First-principles data

When the reaction As-Se + HCl → As-Cl + H-Se of one molecule with one As-Se bond in As2Se3 glass (for one 2.42 Å As–Se bond chosen for its low-energy transition state, attacked As coordinated by 3 Se, leaving Se by 2 As, As–Se–As angle 105°) is calculated with PBE0-D3(BJ) on r2SCAN+rVV10 geometries (remark: not checked against measurements; a learned potential made the glass), the energy of the molecule beside the bond before it reacts (relative to the free gas and the empty glass) is -0.43 eV.
When the reaction Ge-S + HBr → Ge-Br + H-S of one molecule with one Ge-S bond in GeS2 glass (for one representative 2.27 Å Ge–S bond, attacked Ge coordinated by 4 S, leaving S by 2 Ge, Ge–S–Ge angle 82°) is calculated with rev-vdW-DF2 on r2SCAN+rVV10 geometries (remark: not checked against measurements; a learned potential made the glass), the energy of the molecule beside the bond before it reacts (relative to the free gas and the empty glass) is -0.34 eV.
We ran PBE0-D3(BJ) on r2SCAN+rVV10 geometries on the reaction Ge-Ge + CH3OH → Ge-OCH3 + H-Ge of one molecule with one Ge-Ge bond in GeSe glass (d(Ge–Ge) = 2.6 Å for a single typical bond, attacked Ge: 3 Se, 1 Ge, leaving Ge: 2 Se, 1 Ge, at 94/103° to the bond) (remark: not checked against measurements; a learned potential made the glass) and found that its energy of the molecule beside the bond before it reacts (relative to the free gas and the empty glass) is 0.11 eV.